Calculated properties

When the etch step *HfCl + HCl(g) → *HfCl-Cl + H (on 1 O), where Cl is shared with Hf (HCl splitting its H-Cl bond; once the site has reacted with 1 HCl) on bare monoclinic HfO2(-111) (1.31 nm² cell) is calculated with HSE06-D3(BJ)//r2SCAN+rVV10 (remark: not checked against measurements), the pre-reaction adsorption energy, negative for a bound state is -0.77 eV.
When Al(CH3)2I adsorbed on Al/Cu-terminated η2-CuAl(001) (axes b < c < a) is calculated with rev-vdW-DF2, the shortest Al-Cu distance (adsorbate Al, surface Cu) is 2.38 Å, the shortest Al-Al bond length at the adsorbate/surface interface is 2.71 Å, the shortest C-Al distance (adsorbate C, surface Al) is 2.19 Å, the shortest I-Al distance (adsorbate I, surface Al) is 2.78 Å, the d_max(Al-C) within the adsorbate is 2.18 Å and the Al–I bond length in the adsorbate is 2.78 Å.
When Bi substituting for Al in rhombohedral lanthanum aluminum oxide (net magnetization 0 μB (q = +2), 1 μB (q = +1)) is calculated with HSE06 + one-dimensional multiphonon theory (remark: one charge is never the lowest (negative U); other routes probably dominate; such values missed their lab check badly, and real capture can be far faster), the electron capture cross section by direct multiphonon emission at 300 K for the defect in charge state +2 is 1.6e-19 cm², the electron capture cross section by direct multiphonon emission at 150 K for the defect in charge state +2 is 2.2e-19 cm², the electron capture cross section by direct multiphonon emission at 450 K for the defect in charge state +2 is 1.8e-19 cm², the direct multiphonon rate coefficient for electron capture at T = 300 K into the defect with initial charge q = +2 is 2.4e-12 cm³/s and the Eσ for electron capture near 300 K, initial charge state q = +2 is 0.00 eV.
We ran HSE06 hybrid DFT on hydrogen interstitial defect in amorphous In-Al-Zn oxide of metal composition In:Al:Zn = 3:1:2 (154-atom supercell, sample 1) (remark: a learned potential made the glass; the activation energy is too high, to judge by measurements on In-Ga-Zn oxides) and found that its percolation threshold energy for long-range hopping above the most stable site, charge state +1 is 1.33 eV.